First-principles data

RPBE on r²SCAN+rVV10 geometries predicts that one Ti atom on free-standing graphene with a single C vacancy under 6% biaxial tensile strain (remark: not checked against measurements; leaving the opening costs more) has a penetration barrier through the sheet from the landing site of 2.05 eV.

r²SCAN+rVV10 predicts that a single Mo atom on unsupported pristine monolayer hexagonal BN at 2% equibiaxial tensile strain (remark: not checked against measurements; assumes that the spin changes freely) has a penetration barrier through the sheet from the landing site of 5.54 eV.

RPBE on r²SCAN+rVV10 geometries predicts that Co single atom + V_Se(top) in free-standing 1H-WSe2 monolayer (remark: not checked against measurements) has an activation energy for passing through the sheet from above, starting from the landing site of 2.68 eV and an activation energy for passing through the sheet from below, starting from the landing site of 0.89 eV.

RPBE on r²SCAN+rVV10 geometries predicts that one Cd atom on defect-free freestanding single-layer 1H-WSe2 (remark: not checked against measurements) has a penetration barrier through the sheet from the landing site of 6.97 eV.

RPBE on r²SCAN+rVV10 geometries predicts that single W atom on S-deficient freestanding monolayer 1H-MoS2, two neighbouring S atoms removed from the top surface (remark: not checked against measurements; from below, a trap on the path costs more to leave; assumes that the spin changes freely; leaving the opening costs more) has an activation energy for passing through the sheet from above, starting from the landing site of 2.89 eV and an activation energy for passing through the sheet from below, starting from the landing site of 0.02 eV.

r²SCAN+rVV10 gives single Rh atom on freestanding monolayer 1H-MoSe2 with a V_Mo defect (remark: not checked against measurements; a trap on the path costs more to leave; leaving the opening costs more) a penetration barrier through the sheet from the landing site of 0.32 eV.

RPBE on r²SCAN+rVV10 geometries predicts that one Sn atom on defect-free freestanding single-layer 1H-MoSe2 (remark: not checked against measurements; assumes that the spin changes freely) has a penetration barrier through the sheet from the landing site of 4.61 eV.